When a-W36Si24C40 (quenched from the liquid, stationary atoms) is calculated with PBEsol + Kubo-Greenwood (remark: the same calculation in r2SCAN missed its lab check on glasses; glasses richer in Si come out far too low; some light atoms bonded to each other; a learned potential made the glass), the ρ(T → 0) is 247 micro-ohm cm. When HfCpCl adsorbed on Hf/N-terminated HfN(100) is calculated with rev-vdW-DF2, the minimum adsorbate–surface Hf–N distance is 2.12 Å, the minimum Hf-Hf bond length between adsorbate and surface is 3.12 Å, the minimum adsorbate–surface C–Hf distance is 2.71 Å, the minimum adsorbate–surface Cl–Hf distance is 2.64 Å, the longest Hf-C bond length in the adsorbate is 2.54 Å and the maximum C–C bond distance in the adsorbate is 1.44 Å. We ran RPBE//r2SCAN+rVV10 on the etch step (*Ge)(*GeH)2GeH + H2(g) → (*GeH)2GeH2 + *GeH (H2 breaking the Ge-Ge back bond) on Ge(110) surface with each topmost Ge atom bonded to one H atom (simulation box with 1.36 nm² in-plane area) (remark: not checked against measurements) and found that its E_ads = E(surface + reactant) − E(surface) − E(reactant) is 0.02 eV and its ΔE (separated reactants → product) is 0.66 eV. We ran r2SCAN+rVV10 on polar orthorhombic HfO2 (space group 29) with cation-site La at 6.25% and compensating O vacancies on 1.56% of the O sublattice ((001) film, -1% biaxial strain, Hf30La2O63 SQS cell, homogeneous polarization switching with polar and spacer layers interchanged) and found that its mean anion–cation relative displacement is 0.554 Å and its path-averaged Z* per anion is -1.98 e. When an O atom (bonded to 3 Ga; 2.55 Å from the defect) at interstitial H (charge -1; as H on metal; nearest metals Ga at 1.6 Å, Ga at 1.9 Å, Ga at 2.9 Å, Ga at 3.0 Å and Ga at 3.4 Å) in amorphous Ga2O3 is calculated with r2SCAN (remark: not checked against measurements; a learned potential made the glass; usually not the lowest form at this charge; includes a lasting rearrangement of the glass; without the cell's charged background, about 0.2 eV higher per unit of positive charge; with the core hole its sign may differ), the O 1s BE shift (initial state only) vs. mean O BE of the defect-free film is -0.22 eV and the initial-state O 1s core-level binding energy shift relative to the same atom in the defect-free structure is -0.19 eV. We ran r2SCAN ΔSCF on r2SCAN+rVV10 geometries on an F atom (bonded to Mo; F-Mo 1.83 Å; one of 2 alike) of intact adsorbed MoF6 on bare, unpassivated (101) surface of the anatase polymorph of TiO2 (surface concentration Γ = 0.86 nm⁻²) (remark: its lab check passed, but had no case like this; at best metastable, as a reacted form is lower) and found that its binding energy E_b of the fluorine 1s level with respect to the vacuum level of the surface without adsorbates (calibrated to one measured line) is 690.72 eV. When (CH3)3CNH2 on Mo(110) with 10.7 preadsorbed CO per nm² (slab area 1.12 × 10⁻¹⁴ cm² per cell) is calculated with rev-vdW-DF2, the adsorbate net charge from Bader charge analysis is 0.28 e, the ΔΦ (after minus before adsorption) is -0.82 eV and the ω_max of the adsorbate (harmonic) is 3499 cm^-1. We ran rev-vdW-DF2 on the band of the symmetric Si-Cl stretch of Cl bonded to Si (mixed with the Si-Si stretch of Si bonded to three Cl and Si; motion of the slab's own bonds; one mode per cell) at the reacting site after the step Si-H* + SiCl4 → Si-SiCl3* + HCl on Si(100)-(2×1), with one H on each dimer atom (1.2 nm² cell) (remark: the product may have lower forms) and found that its d_avg of the bonds involved in the stretching mode is 2.067 Å. When the band of the antisymmetric Si-Cl stretch of Cl bonded to Si (2 modes per cell) at the reacting site after the step O-H* + Si2Cl6 → O-Si(SiCl3)Cl2* + HCl (SiCl3 = trichlorosilyl) on hydroxylated (-111)-oriented monoclinic HfO2 surface with 2.3 × 10¹⁴ terminal and 2.3 × 10¹⁴ bridging OH per cm² (computational cell 1.3 nm² in area) is calculated with PBEsol (remark: the product may have lower forms), the d_avg of the bonds involved in the stretching mode is 2.056 Å. When a surface Zr atom (bonded to 6 O, and to N of the adsorbate; 1.1 Å below the adsorbate-free surface's top heavy atom) beside intact adsorbed Zr(NMe2)4 on hydroxylated (-111) face of monoclinic-phase ZrO2 bearing 4.5 bridging OH groups per square nanometer (surface concentration Γ = 0.75 nm⁻²) is calculated with HSE06 ΔSCF on r2SCAN+rVV10 geometries (remark: its lab check passed, but had no case like this; a bond of the surface opens; less sure for a transition metal in a compound), the Zr 3d5/2 core-level shift with respect to the substrate line is 0.27 eV. We ran harmonic transition-state theory on optB88-vdW//rev-vdW-DF2 on the reaction Al(dmap)(CH3)2* → Al(CH3)2* + dmap* on Ni(111) (dmap: 1-dimethylamino-2-propoxide) (remark: the same calculation in rev-vdW-DF2 missed its lab check on barriers; only an estimate, as no saddle converged; further bonds break past the saddle) and found that its log10 of the reverse rate constant in s⁻¹ at 300 °C, per site at unit coverages is 2.2 and its reactive sticking coefficient at 300 °C (log10) is -4.6. We ran r2SCAN+rVV10//rev-vdW-DF2 on PF2 adsorbed on the Al-terminated Ni2Al3(10-11) surface (remark: the same calculation in rev-vdW-DF2 missed its lab check; some starts fell apart, so it may be short-lived) and found that its ΔE_form with HF, PH3 and H2 gases as the energy reference is -1.97 eV. When a platinum-for-germanium substitution in Ge4SeS3 (P-1) (at the 2i position of the ordered alloy, a site surrounded by 2 S and 1 Se atoms at 2.48 Å on average) is calculated with r2SCAN+rVV10 with HSE06 band edges, the zero-phonon energy for electron capture at a centre of charge 0 is 0.87 eV, the relaxation energy E_rel (electron capture, initial charge 0) is 0.47 eV and the spectral width of the emission at T = 300 K (e⁻ capture, initial q = 0) is 0.37 eV. We ran LAK on r2SCAN geometries on a Zn atom (neighbours O at 1.87, 1.92 and 1.98 Å; nearest metal In at 2.68 Å; 2.61 Å from the defect) at an O vacancy holding one H (charge 0; as H on metal; the missing O was bonded to 2 In, 1 Ga and 1 Zn; nearest metals Ga at 1.8 Å, In at 2.0 Å, In at 2.5 Å, Zn at 2.6 Å and In at 3.2 Å) in low-density amorphous structure of InGaZnO4 at 5.53 grams per cubic centimetre (remark: a learned potential made the glass; this form is never the stable one in HSE06) and found that its s-orbital spin population in the atom's PAW sphere is 0.019 electrons, its l = 1 projected spin population in the atom's PAW augmentation sphere is 0.044 electrons and its d-projected spin population within the atomic PAW sphere is 0.022 electrons. When substitutional Sc on an Hf site near the amorphous HfO2/amorphous InGaZn4O7 interface (0.7 Å from interface 1 in a-HfO2, coordinated by 5 O) is calculated with TASK (remark: one site in one model; involves a charge at which the stack's own anions bond to each other; the same calculation in HSE06 missed its lab check), the (+1/-1) charge transition level above the VBM of amorphous InGaZn4O7 is 0.50 eV. When the etch step H(g) → H (on its neighbour O), with none of the surface's bonds parted, though O-Si is stretched to 2.3 Å (the first reaction of H• near the Si-O back bond of (*O)2(*S)SiF; S in place of one of the site's O neighbours) on α-cristobalite SiO2(101) with 4.9 Q3 silanols per nm² (periodic surface cell, 1.63 nm² in area) is calculated with transition-state theory on ωB97M-V//r2SCAN+rVV10 (remark: r2SCAN+rVV10 missed its lab check on barriers; another bond may react more easily; semilocal DFT tends to lower or remove radicals' barriers), the log10 of the rate per vacant site in s⁻¹ for barrier crossing from the gas phase, 1 Torr and 25 °C is -25.6, the log10 of the rate per vacant site in s⁻¹ for barrier crossing from the gas phase, 1 Torr and 250 °C is -12.5 and the log10 of the rate per vacant site in s⁻¹ for barrier crossing from the gas phase, 1 Torr and 600 °C is -5.5.